DFT results

According to HISS, Ni_La in hexagonal La₂O₃ (#164) (net spin 2 μB at charge -1 and 1 μB at charge -2, in a metastable form at charge -2) (remark: it has rearranged away from the named sites) has a mass-weighted displacement ΔQ between the charge states (-1/-2) of 7.56 amu^½ Å and a largest displacement of an atom between the charge states (-1/-2) of 0.85 Å.

At the HSE06 on r2SCAN geometries level, an O atom (bonded to 3 Ga; 3.14 Å from the defect) at an O vacancy (charge 0; the missing O was bonded to 3 Ga; nearest metals Ga at 1.4 Å, Ga at 1.7 Å, Ga at 2.1 Å, Ga at 3.1 Å and Ga at 3.6 Å) in a-In-Ga-O (cation ratio In:Ga = 1:5) (remark: such values missed their lab check; a learned potential made the glass) shows a quadrupole coupling C_Q of ¹⁷O of 5.96 MHz.